Computed values

compound, symmetry, system, theory, remark, result
α-Al2O3, -, "defect pair of an Al vacancy and a Hf dopant on an Al site, charge +1, spin 3/2, about C1 symmetry, nucleus: Al with 6 O at 1.83 to 1.96 Å, 3.71 Å from the atom with the most spin", HSE06 hybrid DFT, the ground state is unsure; the isotropic part lacks core polarization, a_iso(²⁷Al) -12.3 MHz; axial part b of the aluminum-27 hyperfine interaction (A∥ = A_iso + 2b) -0.42 MHz
Al3Sc, Pm-3m, "randomly placed Cu atoms on Al sites, 2.9 per 100 lattice sites, or 4% of the Al sites", DFT (PBEsol), -, "rms displacement u_rms of atoms from their lattice sites 0.04 Å; peak principal strain w.r.t. the perfect crystal of equal volume, any cell, error up to 2 percentage points 0.2 %"
"rearranged form of α-cristobalite SiO2(101) with NH2, after adsorbing 0.6 HF per nm²", -, "removal of one surface atom as H2O(g), 1.63 nm² cell", rev-vdW-DF2//r2SCAN+rVV10, "not checked against measurements; an upper bound; the surface is metastable, as it has a lower form", "lowest removal energy found among the sites, with any ligands supplied by the surface 4.00 eV"
cleavage of the Y–O bond by aqueous HF2⁻ in the Y(OH)2(H2O)-OY(OH)2(H2O) cluster model of Y2O3, -, "3 additional explicit H₂O, etchant at 1 mol L⁻¹, path starting with binding of the new group at the metal center", LC-ωPBE-D3(BJ)/SMD//B3LYP-D4, "this method missed its lab check; the change with temperature is unreliable; the metal has fewer neighbors than in many solids, so may react far more easily than its film; the metal may hold too few waters; ωB97M-V's barriers on metals are below measured ones; forms with a further bridge, which can be much lower, were left out", base-10 logarithm of the per-bond Eyring rate in s⁻¹ at 80 °C and an etchant concentration of 1 mol L⁻¹ 7.5